First-principles data

Fr2LuAgI2Br4 (I4/mmm) by PET-MAD-S 1.6 (machine-learned potential) (remark: doubtful: the cell and its end members may not have kept one structure) → energy of mixing from Fr2LuAgBr6 and Fr2LuAgI6 in the Fm-3m structure 6.828 meV/atom